Task: estimate the r2SCAN result for a C dangling bond (backed by three Si, a C adatom on the hollow site) near the interface of SiO2 on the polar faces of 4H-SiC (model 3) (depth 0.4 Å in a-SiO2 from interface 1, on Si-face 4H-SiC (0001)) (remark: one site in one model; one charge is only metastable; the same calculation in HSE06 missed its lab check).
Answer: (+1/0) charge transition level above the VBM of 4H-SiC -0.21 eV